Calculated properties

crystal, space group, case, method, result
tetragonal gold neptunium nitride AuNpN, "P4/nmm, tetragonal", 197Au Mössbauer spectrum, r2SCAN meta-GGA, quadrupole splitting (Au) 1.55 mm/s; field gradient Vzz (Au) 14.7 ×10²¹ V/m²; field gradient's asymmetry (Au) 0.00
monoclinic Ca-Ir-Sn compound Ca2IrSn2, "C2/m, monoclinic", 193Ir Mössbauer spectrum, r2SCAN meta-GGA, quadrupole splitting (Ir) 2.54 mm/s; field gradient Vzz (Ir) 16.1 ×10²¹ V/m²; field gradient's asymmetry (Ir) 0.37
orthorhombic Y-Rh-Ir compound Y5Rh2Ir, "Pbam, orthorhombic", 193Ir Mössbauer spectrum, r2SCAN meta-GGA, quadrupole splitting (Ir) 4.57 mm/s; field gradient Vzz (Ir) 25.8 ×10²¹ V/m²; field gradient's asymmetry (Ir) 0.98
triclinic Pd-Pt-Au compound Pd3Pt2Au2, "P-1, triclinic", 197Au Mössbauer spectrum, r2SCAN meta-GGA, quadrupole splitting (Au) -0.19 mm/s; field gradient Vzz (Au) -1.81 ×10²¹ V/m²; field gradient's asymmetry (Au) 0.25
tetragonal AlInAu2Pd2Hf2, "P-4m2, tetragonal", 197Au Mössbauer spectrum, r2SCAN meta-GGA, quadrupole splitting (Au) 0.47 mm/s; field gradient Vzz (Au) 4.30 ×10²¹ V/m²; field gradient's asymmetry (Au) 0.50
monoclinic yttrium gold germanide Y2AuGe, "P21/m, monoclinic", 197Au Mössbauer spectrum, r2SCAN meta-GGA, quadrupole splitting (Au) -1.75 mm/s; field gradient Vzz (Au) -14.8 ×10²¹ V/m²; field gradient's asymmetry (Au) 0.85
monoclinic Cu-Au-Zn compound Cu6AuZn2, "C2/m, monoclinic", 197Au Mössbauer spectrum, r2SCAN meta-GGA, quadrupole splitting (Au) -0.96 mm/s; field gradient Vzz (Au) -8.38 ×10²¹ V/m²; field gradient's asymmetry (Au) 0.71
hexagonal Ti-Au-In compound TiAuIn, "P63/mmc, hexagonal", 197Au Mössbauer spectrum, r2SCAN meta-GGA, quadrupole splitting (Au) -1.17 mm/s; field gradient Vzz (Au) -11.1 ×10²¹ V/m²; field gradient's asymmetry (Au) 0.00